Calculations on BaMgTe2 (Pnma) with GGA-PBEsol yield a v<sub>t</sub> (polycrystal) of 1.709 km s⁻¹ and an elastic Debye temperature θ<sub>D</sub> of 172.5 K.

With LDA, we obtain for Sn2Si2CGe3 (Pmm2) a v<sub>t</sub> (polycrystal) of 3.065 km s⁻¹ and an elastic Debye temperature θ<sub>D</sub> of 370.9 K.

With PET-OMat-S (machine-learned potential), we obtain for Zr<sub>3</sub>ScAg<sub>4</sub>Ga<sub>4</sub> (C2/m, no. 12) a v<sub>t</sub> (polycrystal) of 2.314 km s⁻¹ and an elastic Debye temperature θ<sub>D</sub> of 290.9 K.

Calculations on Mg<sub>2</sub>Sc<sub>2</sub>N<sub>2</sub>SO (I4/mmm, no. 139) with PBEsol+D3(BJ)-ATM yield a v<sub>t</sub> (polycrystal) of 5.541 km s⁻¹ and an elastic Debye temperature θ<sub>D</sub> of 798.1 K.

Calculations on Mg2ZnCd3Se4Te2 (Cm) with PET-OMAD-S (machine-learned potential) yield a v<sub>t</sub> (polycrystal) of 1.706 km s⁻¹ and an elastic Debye temperature θ<sub>D</sub> of 186.9 K.

With GGA-PBEsol, we obtain for HfSi<sub>2</sub>GeO<sub>8</sub> (Cmm2, no. 35) a v<sub>t</sub> (polycrystal) of 4.790 km s⁻¹ and an elastic Debye temperature θ<sub>D</sub> of 752.0 K.

Calculations on Ag2ZnSiS4 (Pmn21) with GGA-PBEsol yield a v<sub>t</sub> (polycrystal) of 2.224 km s⁻¹ and an elastic Debye temperature θ<sub>D</sub> of 274.0 K.

With GGA-PBEsol, we obtain for Hg<sub>4</sub>Te<sub>3</sub>Se (P-43m, no. 215) a v<sub>t</sub> (polycrystal) of 1.298 km s⁻¹ and an elastic Debye temperature θ<sub>D</sub> of 135.7 K.

With PET-OMAD-S (machine-learned potential), we obtain for SnPt<sub>3</sub>O<sub>8</sub> (C2/m, no. 12) a v<sub>t</sub> (polycrystal) of 2.928 km s⁻¹ and an elastic Debye temperature θ<sub>D</sub> of 438.1 K.

Calculations on Sr2BrCl3 (P-4m2) with r²SCAN yield a v<sub>t</sub> (polycrystal) of 1.948 km s⁻¹ and an elastic Debye temperature θ<sub>D</sub> of 209.9 K.

Calculations on Gd<sub>3</sub>CsNa<sub>2</sub>S<sub>6</sub> (C2/m, no. 12) with GGA-PBEsol yield a v<sub>t</sub> (polycrystal) of 2.266 km s⁻¹ and an elastic Debye temperature θ<sub>D</sub> of 255.2 K.

With GGA-PBEsol, we obtain for Sc4GaAs5 (Imm2) a v<sub>t</sub> (polycrystal) of 1.354 km s⁻¹ and an elastic Debye temperature θ<sub>D</sub> of 153.7 K.